How well do first-principles methods describe K3P (P63/mmc)?

Lattice constant a
- calculated, HSE: 5.691 Å
- calculated, GGA-PBE: 5.728 Å
- calculated, r²SCAN: 5.676 Å
- calculated, GGA-PBEsol: 5.636 Å
- calculated, DFT-LDA: 5.49 Å
- lab: 5.69 Å (Na3As type)
- lab: 5.691 Å (Na3As type)

Lattice constant c
- calculated, DFT-LDA: 9.704 Å
- calculated, HSE: 10.07 Å
- calculated, GGA-PBEsol: 9.97 Å
- calculated, GGA-PBE: 10.13 Å
- calculated, r²SCAN: 10.04 Å
- lab: 10.05 Å (Na3As type)